DFT results

S$_4$VW (P$\bar{6}$m2)
functional: r2SCAN+D3(BJ)
density of states within about 0.2 eV of the Fermi level: 0.141 states/eV per atom
spin polarisation near the Fermi level: -58.53 %
largest spin moment on one atom: 0.854 μB

SnSi$_3$O$_8$ (Immm, No. 71), -3% biaxial strain in the (001) plane
functional: GGA-PBEsol
mean electron mass: 0.38 m_e

HfTiN2 (P4/mmm)
functional: GGA-PBE
elastic constant C13: 109.4 GPa
elastic constant C33: 593.5 GPa
elastic constant C44: 137.5 GPa
Poisson's ratio (Hill average): 0.238
longitudinal speed of sound in a polycrystal: 7.117 km/s
transverse speed of sound in a polycrystal: 4.175 km/s

wurtzite InN (P63mc)
functional: PBE0
calculated smallest direct gap: 1.532 eV
expt.: band gap 0.7 eV (300 K, direct)